First-principles data

- diamond cubic Si (Fd-3m), Ta in an interstitial position (Ta_i), charge +2, spin 3/2, about Td symmetry, nucleus: Si with 4 Si at 2.35 to 2.36 Å, 5.96 Å from the atom with the most spin, mean of 12 alike: HSE06 (remark: sensitive to the k-mesh) Voronoi spin population of the atom 0.007 electrons, s-projected spin magnetization within the atom's PAW sphere 0.001 electrons, local p-channel spin population (PAW-sphere projection) 0.003 electrons